First-principles data

AuAlTe2 (11-20) surface [P3m1], thickness t = 6.6 Å by r2SCAN meta-GGA (remark: doubtful: it includes the strain energy of another functional's geometry) → surface energy σ 0.06 J/m2